Calculated properties

Calculations on Cu3AsTe4 (I-42m, no. 121) with GGA-PBEsol yield a mean density of states in a window of roughly ±0.4 eV centred on E_F of 0.422 states/eV per atom.